{"formula": "clean TiN(100)", "case": "tricarbonyl(trimethylenemethane)ruthenium adsorbed on a full inhibitor layer of octylphosphonic acid (bound by OctPO3H2 → PC8H18O3* + ½ H2; 5.0 per nm²), less one molecule per cell,, 1.78 nm² supercell", "xc": "transition-state theory on optB88-vdW//r²SCAN+rVV10", "remark": "not checked against measurements; its electronic state is in doubt; with estimated vibrations", "log10 of the rate constant of molecular desorption in s⁻¹ (150 °C)": 10.9, "log10 of the rate constant of molecular desorption in s⁻¹ (250 °C)": 12.2, "log10 of the rate constant of molecular desorption in s⁻¹ (350 °C)": 13.0}
{"formula": "amorphous MoO3 with 4.1 OH per nm² (a model of molybdenum's native oxide), carrying the product of O-H* + Ru(dmpd)2 → O-Ru(dmpd)* + Hdmpd", "case": "H2 adsorbed, 1.46 nm² cell", "xc": "transition-state theory on r²SCAN+rVV10", "remark": "not checked against measurements; one patch of a glass that a learned potential made; the precursor's own reaction is doubtful", "log10 of the rate constant of molecular desorption in s⁻¹ (450 °C)": 13.2}